Calculated properties

Q: What does revTPSS give for Mn6GaGe [P4/mmm, no. 123]?
A: The V/N is 12.1 Å3/atom.

Task: estimate the DFT (r2SCAN) result for NbGe [P213, no. 198].
Answer: magnetization M 0.00 μ_B/atom

Q: What does the RPA on a second structure type (on r2SCAN's orbitals) give for NaCdP [P4/nmm, no. 129] (type: half-Heusler)?
A: The RPA-calculated relative energy E_rel of the C1_b (half-Heusler) structure is 18 meV atom⁻¹ and the absolute RPA energy difference from the half-Heusler structure is 18 meV atom⁻¹.

Q: What does r2SCAN+rVV10 give for HfRu2Se6 [Pm, no. 6]?
A: The magnetization M is 0.00 μ_B/atom.

Q: What does DFT (r2SCAN) give for HBO2 [Pca21, no. 29]?
A: The computed E_gap is 8.01 eV.

Q: What does DFT (r2SCAN) give for ScNi5 [P63mc]?
A: The shear modulus of elasticity is 73 GPa and the Young's modulus of elasticity is 192 GPa.

Task: estimate the DFT (r2SCAN) result for PmUSn3 [P4/mmm].
Answer: volumetric mass density 8.34 g/cm3, E_compound − E_competing phases 154 meV atom⁻¹ and DOS(EF) 0.68 per eV per atom

Task: estimate the PBEsol+DMFT at 600 K result for CrVO4-type TiPO4 [Cmcm, no. 63] (double counting: following, bands: pbesol, kelvin: 600).
Answer: fractional character of one magnetic ion type at the poorer band-gap edge from DMFT 92 %

Q: What does r2SCAN+rVV10 give for TaFe2As3 [Pmn21, no. 31]?
A: The ΔHf is -0.27 eV atom⁻¹.

Task: estimate the DFT (r2SCAN) result for BaHfSnTe5 [I4/mmm] (remark: the magnetic order is undecided).
Answer: magnetization M 0.03 μ_B/atom

Q: What does r2SCAN+U give for Zn7Mo6O24 [P-1, no. 2]?
A: The magnetization M is 0.00 μ_B/atom.

Q: What does PBEsol+DMFT at 600 K with a fixed double counting give for Y3TiPd4Sb4 [P-43m, no. 215] (double counting: fixed, bands: pbesol, kelvin: 600)?
A: The DMFT magnetic-ion character of the band-edge states (lesser of the two edge values, 0 if there is no gap or a broad band defines it) is 0.00 %.

Q: What does r2SCAN+U give for CuNi4O5 [I4/m, no. 87]?
A: The computed min. direct gap is 0.76 eV.

Q: What does r2SCAN+rVV10 give for ScIrSbTe5 [C2/m, no. 12]?
A: The ΔHf is -0.56 eV atom⁻¹.

Task: estimate the DFT (r2SCAN) result for Be13C5N2 [I-4m2].
Answer: V/N 6.8 Å3/atom

Q: What does r2SCAN+rVV10 give for Ca2PbTe3 [P4/nmm, no. 129]?
A: The computed E_gap is 1.51 eV.